Calculated properties

Within r²SCAN+SOC, cubic B$_{3}$Ba$_{4}$N$_{6}$Na [Im-3m] is found to have a spin splitting of the valence band of 0.00 meV, a spin-splitting parameter α of the valence band of 0.00 eV Å, a spin-orbit-induced spin splitting in the conduction band of 0.00 meV and a spin-splitting strength α in the conduction band of 0.00 eV Å.
Within r²SCAN, BaSr3Ag [Pm-3m] is found to have an unscreened plasma frequency of 2.58 eV, an rms electron group velocity at E$_{F}$ of 4.08 ×10⁵ m/s, a product of resistivity and mean free path of 32.3 ×10⁻¹⁶ Ω m² and a transport spin polarisation of 10 %.
Within r²SCAN, trigonal Ir$_{3}$Mg$_{2}$Sn [P-3m1] is found to have an average volume per atom of 15.3 A^3/atom.
monoclinic GeRhTe$_{4}$ [C2/m] was studied in r²SCAN+rVV10, where its elastic stiffness C46 equals -18.4 GPa.